Crystal; System; Method; Remark; Result
cleavage of the AlH2–dmap bond of adsorbed AlH2(dmap) on the Al-terminated (100) surface of NiAl; dmap: 1-dimethylamino-2-propoxide; rev-vdW-DF2; this method puts whole depositions too far uphill; surface reaction energy ΔE, each adsorbate in its own cell 0.36 eV
otherwise H-covered Si(001) with a (2×1) reconstruction; reaction Si2Cl6(g) → SiCl3* + SiCl3* (dissociative adsorption) at neighbouring atoms of two dimers in one row (bare Si and bare Si), 2.36 nm² supercell; rev-vdW-DF2//r2SCAN+rVV10; not checked against measurements; E(product) − E(separated reactants) -2.97 eV
adsorbed HF + adsorbed O → adsorbed OH + adsorbed F over Rh(100); -; RPBE//rev-vdW-DF2; not checked against measurements; surface reaction energy ΔE, each adsorbate in its own cell -0.36 eV
surface step MeCp* + O* → cyclo[C(CH2)CHCHCHCH]* + OH* on Ir(100); -; optB88-vdW//rev-vdW-DF2; not checked against measurements; surface reaction energy ΔE, each adsorbate in its own cell -0.43 eV
ZrCl3* → ZrCl2* + Cl* on the Al-terminated D0₂₃ ZrAl3(110) surface; -; rev-vdW-DF2; this method puts whole depositions too far uphill; surface reaction energy ΔE, each adsorbate in its own cell -0.16 eV
loss of one F atom from adsorbed SiF2N(CH3)2 to the Co/Si-terminated CoSi2(110) surface, leaving SiFN(CH3)2* and F*; -; optB88-vdW//rev-vdW-DF2; "not checked against measurements; the surface itself rearranges"; surface reaction energy ΔE, each adsorbate in its own cell 0.55 eV
elementary step OH* → H* + O* over the Si-terminated (210) surface of HfSi (cell axes b < c < a); -; optB88-vdW//rev-vdW-DF2; not checked against measurements; surface reaction energy ΔE, each adsorbate in its own cell -0.71 eV
bare (001) face of tetragonal-phase SrTiO3, terminated by a SrO plane; etch step PF3(g) → F (on 3 Sr and 1 Ti) + PF2 (on 1 O and 2 Sr), with the surface's Ti-O, Sr-O and Sr-O parted (PF3 breaking its P-F bond), 1.21 nm² supercell; ωB97M-V//r2SCAN+rVV10; not checked against measurements; energy of the product relative to the separated reactants -3.09 eV
loss of one H atom from adsorbed HCN to the Al/Ru-terminated RuAl(110) surface, leaving CN* and H*; -; rev-vdW-DF2; not checked against measurements; surface reaction energy ΔE, each adsorbate in its own cell 0.16 eV
unpassivated GaP(110) surface; "etch step *PH2 + *PH → *P + PH3(g) (PH3 forming from PH2 and a neighbouring PH; once the site has reacted with 3 HCl), cell area 1.25 nm²"; HSE06-D3(BJ)//r2SCAN+rVV10; "not checked against measurements; the initial surface may have a lower form; the product's form varies between like surfaces"; "reaction energy ΔE with the products at infinite separation 2.53 eV; ΔE_rxn to the adsorbed (pre-desorption) products 1.33 eV"
α-quartz SiO2(10-10) with 7.6 vicinal silanols per nm²; "etch step (*O)Si(OH)3 + H2O(g) + H2O(g) → *OH + H2O(g) + Si(OH)4(g) (H2O breaking the last Si-O back bond, with a second H2O as the proton's relay; once the site has reacted with 2 H2O), cell area 1.31 nm²"; HSE06-D3(BJ)//r2SCAN+rVV10 with a CCSD(T) cluster correction; "not checked against measurements; other bonds change too"; "energy of reaction for infinitely separated reactants and products 1.00 eV; adsorbed product complex energy with respect to the isolated reactants -0.69 eV"
bare monoclinic HfO2(-111); reaction ZrCp(NMe2)3 → Zr(C5H5)(NMe2)2* + NMe2* (dissociative adsorption), 1.31 nm² cell; rev-vdW-DF2//r2SCAN+rVV10; not checked against measurements; E(product) − E(separated reactants) -2.78 eV
bare hexagonal La2O3(0001); etch step ClF3(g) → ClF2 (on 3 La) + F (on 3 La), with the surface's La-O, La-O, La-O and O-O formed, and La-O parted (ClF3 breaking its Cl-F bond), 1.20 nm² cell; RPBE//r2SCAN+rVV10; "not checked against measurements; other bonds change too"; energy change on forming the product from the separated reactants -3.10 eV
the reaction CH2CCH* → CH2CC* + H* on Al/Cu-terminated η2-CuAl(001) (axes b < c < a); -; RPBE//rev-vdW-DF2; not checked against measurements; surface reaction energy ΔE, each adsorbate in its own cell 0.64 eV
glassy MgAl2O4; reaction Al-O + HF → Al-F + H-O of one molecule with one Al-O bond, scission of one typical 1.74 Å bond, first shell of attacked Al: 4 O, of departing O: 2 Al + 1 Mg, O-centered angles involving this bond 94° and 122°; rev-vdW-DF2 on r2SCAN+rVV10 geometries; "the same calculation in r2SCAN+rVV10 missed its lab check on reaction energies; a learned potential made the glass; other bonds change too; the search is unsure in glasses with a metal; the molecule falls apart with no barrier; the attacked bond doesn't fully break; includes a lasting rearrangement of the glass"; reaction energy relative to the gas-phase molecule and the pristine glass (negative = exothermic) -0.04 eV
bare (100) facet of ZrN; "etch step *NH2 + *NH → *N + NH3(g) (NH3 forming from NH2 and a neighbouring NH; once the site has reacted with 3 HF), 1.36 nm² supercell"; r2SCAN+rVV10; "not checked against measurements; its electronic state is in doubt; other bonds change too; the initial surface may have a lower form"; reaction energy to the separated products, at the best site found 0.81 eV
the reaction Hf(NH2)F2* → Hf(NH)F2* + H* on Hf/N-terminated HfN(100); -; RPBE//rev-vdW-DF2; this method puts whole depositions too far uphill; surface reaction energy ΔE, each adsorbate in its own cell -0.33 eV
Si2H6* → SiH3SiH2* + H* on acac-precovered Mo(110) (2.3 acac/nm²); 1.75 nm² cell, acac: acetylacetonate; r2SCAN+rVV10//rev-vdW-DF2; "not checked against measurements; it may split as it lands; an adsorbed state may be short-lived; the layer has a lower arrangement that the search missed"; surface reaction energy ΔE, each adsorbate in its own cell -1.47 eV
methyl-terminated OSG (SiCOH) with Me/Si ≈ 0.33 (Si30C10O55H30 cell); reaction Si-O + H2S → Si-SH + H-O of one molecule with one Si-O bond, mean from a sample of 3 typical bonds; rev-vdW-DF2 on r2SCAN+rVV10 geometries; "the same calculation in r2SCAN+rVV10 missed its lab check on reaction energies; the glass is a bond-switching model; at some sites the attacked bond doesn't fully break"; reaction energy relative to the gas-phase molecule and the pristine glass (negative = exothermic) 1.30 eV
the reaction SiF3CH3* → CH3* + SiF3* on Si/Ti-terminated C54-TiSi2(131) (axes a < b < c); -; rev-vdW-DF2; not checked against measurements; surface reaction energy ΔE, each adsorbate in its own cell -0.36 eV
bond cleavage in adsorbed SiH2I2 yielding SiH2I* + I* on the Mo/Si termination of tetragonal MoSi2(110); -; r2SCAN+rVV10//rev-vdW-DF2; not checked against measurements; surface reaction energy ΔE, each adsorbate in its own cell -0.07 eV
amorphous InGaZnO4 with 6.9 OH per nm²; reaction O-H* + ZrCl4 → O-ZrCl3* + HCl (first ligand exchange), 1.16 nm² cell; HSE06-D3(BJ)//r2SCAN+rVV10; "not checked against measurements; one patch of a glass that a learned potential made"; reaction energy at the best site found, after byproduct desorption and relative to the separated reactants -1.54 eV
reaction Al(CH3CH(CH2)CH3)3Cl* → Al(CH3CH(CH2)CH3)3* + Cl* on Al/Cu-terminated θ-CuAl2(101); -; RPBE//rev-vdW-DF2; this method puts whole depositions too far uphill; surface reaction energy ΔE, each adsorbate in its own cell 0.01 eV
reaction H2* → 2 H* on Ni-terminated δ-Ni2Si(100) (axes b < a < c) precovered with 5.7 SiCl per nm²; supercell area of 1.05 nm²; optB88-vdW//rev-vdW-DF2; not checked against measurements; surface reaction energy ΔE, each adsorbate in its own cell -0.07 eV